TiNiSi (P-62m), Ge substituting for Si (next to 3 Ni and 6 Ti), 1 in 9 by HSE -> substitution energy 0.45 eV
rhombohedral Ge3Si (R3m), indium substituting for germanium (InGe) (site 1 of 6), 1 in 24 by r2SCAN+rVV10 -> substitution energy 0.84 eV
β-O7Si2Y2, ruthenium substituting for silicon (RuSi), 1 in 6 by HSE -> substitution energy 7.76 eV
A15 AuNb3, germanium substituting for gold (GeAu), 1 in 8 by HSE -> substitution energy -1.60 eV
tetragonal Nb3Si2 (P4/mbm), zinc substituting for niobium (ZnNb) (6-fold site), 1 in 18 by PET-OMat-S (machine-learned potential) -> substitution energy 2.35 eV
rhombohedral Co2FeNiSe6 (R3), zinc substituting for cobalt (ZnCo) (site 1 of 2), 1 in 6 by PET-OMat-S (machine-learned potential) -> substitution energy 0.18 eV
ZrPt2S3Se3 (P3m1), As substituting for Se (site 2 of 3), 1 in 12 by optB88-vdW (remark: doubtful: it includes the strain energy of another functional's geometry) -> substitution energy 0.71 eV
CaY2Au2CuIn3 (Cm), Pt substituting for Au, 1 in 6 by GGA-PBEsol -> substitution energy -0.54 eV
β-TaNO (P21/c), Co substituting for Ta, 1 in 8 by GGA-PBEsol -> substitution energy 7.73 eV
trigonal Al2C4Ta5Zr (P-3m1), vanadium substituting for tantalum (site 3 of 3), 1 in 20 by optPBE-vdW -> substitution energy 0.61 eV
trigonal B2Zr (P-3m1), sodium substituting for zirconium (NaZr), 1 in 18 by GGA-PBEsol -> substitution energy 4.96 eV
tetragonal CeRuSi3 (I4mm), osmium substituting for ruthenium (OsRu), 1 in 5 by GGA-PBEsol -> substitution energy 0.38 eV
TiW (I4/mmm), Hf substituting for Ti (14-fold site), 1 in 16 by r²SCAN -> substitution energy 0.37 eV
Ca2NiSn2 (C2/m), Al substituting for Sn (9-fold site), 1 in 12 by GGA-PBEsol -> substitution energy 1.04 eV
Te (P3121), Cu substituting for Te, 1 in 27 by OFR2 (remark: doubtful: it includes the strain energy of another functional's geometry) -> substitution energy 0.83 eV
stannite-type Cu2HgS4Sn, arsenic substituting for copper (AsCu), 1 in 8 by r2SCAN+D3(BJ)-ATM -> substitution energy 2.62 eV